r²SCAN+rVV10 run on KPrS2 (space group R-3m) finished: constant-volume specific heat capacity at 298 K = 0.385 J/g·K
r²SCAN run on CoAl2Cr3S8 (space group R3m) finished: constant-volume specific heat capacity at 298 K = 0.575 J/g·K